With HSE06, we obtain for In4Mg4Sn (I4/mmm) a theoretical band-gap energy of 0.0 eV.
Calculations on Au3Mg2Ti(110) (P4/mmm) (4.5 Å thick film) with PBEsol yield a theoretical band-gap energy of 0.0 eV.
With HSE06, we obtain for ordered In0.2Al0.8Sb (Imm2) a theoretical band-gap energy of 1.6 eV.
With HSE06, we obtain for the (10-10) surface of Rh2Ni (P-3m1) (4.6 Å film) a theoretical band-gap energy of 0.0 eV.
Calculations on a (100) thin film of AuBaBi2Pt (thickness t ≈ 10 Å (ordered-cell indices), As substitution at the outermost Bi sites) with HSE06 yield a theoretical band-gap energy of 0.0 eV.
Calculations on InLaNi (P-62m) with PBEsol yield a theoretical band-gap energy of 0.0 eV.
Calculations on As2BaIr(001) (Cmcm) (6.8 Å thick film) with HSE06 yield a theoretical band-gap energy of 0.0 eV.
With PBEsol, we obtain for IrNpSn (P-62m) a theoretical band-gap energy of 0.0 eV.
Calculations on MoNi3Pt3 (P63/m) with HSE12s yield a theoretical band-gap energy of 0.0 eV.
Calculations on Ga2InRhSc4(11-20) (R-3m) (4.7 Å thick film) with HSE06 yield a theoretical band-gap energy of 0.0 eV.
Calculations on CRhTi2(11-20) (R-3m) (7.4 Å thick film) with HSE12 yield a theoretical band-gap energy of 0.0 eV.
Experiment gives BiPtSe (pyrite type) a band gap of 0 eV (a metal, no gap). Calculations on BiPtSe (P213) with PBEsol yield a theoretical band-gap energy of 0.0 eV.